monoclinic ordered Ga0.75Al0.25N in Pm, no. 6, Zr replacing Al (Zr_Al); a hydrogen-like model (on r2SCAN's band mass) (remark: a hydrogen-like estimate); defect's donor level by HSE06, below the conduction-band bottom 0.04 eV; defect's deepest level by HSE06, from the nearer band edge 0.04 eV
tetragonal Zr2Pt in I4/mcm, no. 140, (321)-oriented surface; r2SCAN meta-GGA; surface energy 2.0 J/m²